Computed values

According to HSE06@PBE, the (010) face of InGaAl2P4 (Cm) (4.0 Å slab) has an ionization energy of 6.25 eV.
At the r²SCAN+rVV10 level, a sheet of ordered GaSe0.5S0.5 (C2/m) (2 monolayers) shows an ionization energy of 5.89 eV.
According to HSE06, a sheet of Sb8Se6Te5S (remark: doubtful) has an ionization energy of 4.80 eV.
At the PBEsol level, the (001) face of ordered Hf0.5Zr0.5O2 (P2_1) (15.7 Å slab) shows an ionization energy of 3.81 eV.
According to SCAN, the (001) face of scheelite-type calcium wolframate (8.6 Å slab) has an ionization energy of 7.99 eV.
At the PBE+D3(BJ) level, a sheet of 3R-MoSSe (R3m) (2 monolayers) (remark: doubtful) shows an ionization energy of 4.47 eV.
At the PBEsol level, the (11-20) face of ordered CdSe0.5Te0.5 (R3m) (4.5 Å slab) shows an ionization energy of 5.53 eV.
According to PBEsol, the (11-20) face of InGa2Sb2Bi (P3m1) (8.9 Å slab) has an ionization energy of 4.41 eV.
At the PBE+D3(BJ) level, a sheet of ZrSSe (P3m1) (5 layers) shows an ionization energy of 5.71 eV.
According to r2SCAN, the (11-20) surface of Al2AsSb (R3m) (4.2 Å film) has an ionization energy of 5.66 eV.
According to HSE06@PBE, a sheet of ordered In0.5Ga0.5S (R3m) (1 ML) (remark: doubtful) has an ionization energy of 7.06 eV.
At the HSE06 level, the (001) face of HfWO4 (P2_1) (10.3 Å slab) shows an ionization energy of 2.77 eV.
According to PBEsol, the (10-10) face of Ce2ZrO6 (P-3m1) (6.6 Å slab) has an ionization energy of 5.79 eV.
According to PBEsol, the (10-10) face of alpha-disodium disulfide (P-62m) (11.0 Å slab) has an ionization energy of 3.69 eV.
At the LDA level, a sheet of Mo2Te3S (Cm) (1 layer) (remark: doubtful) shows an ionization energy of 4.90 eV.
According to PBEsol, the (11-20) surface of Ge2TeSe (R3m) (8.1 Å film) has an ionization energy of 4.72 eV.
At the PBE level, the (001) surface of β-RuP4 (P-1) (11.6 Å film) shows an ionization energy of 4.94 eV.
According to HSE06, the (0001) face of hexagonal trisodium antimonide (18.9 Å slab) has an ionization energy of 3.18 eV. Experimentally, Na3Sb (P63/mmc) has an ionisation energy of 3.1 eV (film, photoelectric threshold energy, photoemission threshold).
According to PBE+D3(BJ), the (001) face of InAlO3 (C2/m) (5.9 Å slab) has an ionization energy of 6.44 eV.
According to r²SCAN+rVV10, the (010) face of InAl3AsBi3 (Cm) (4.4 Å slab) has an ionization energy of 4.97 eV.
At the PBE level, a sheet of HfSnS4 (C2/m) (1 layer) shows an ionization energy of 6.52 eV.
According to PBEsol, a sheet of ZrSnS4 has an ionization energy of 6.58 eV.
At the rev-vdW-DF2 level, a sheet of Hf3SnS6Se2 shows an ionization energy of 6.45 eV.
At the HSE06@PBE level, the (11-20) face of CuPt-ordered In0.5Ga0.5P (6.0 Å slab) shows an ionization energy of 5.68 eV.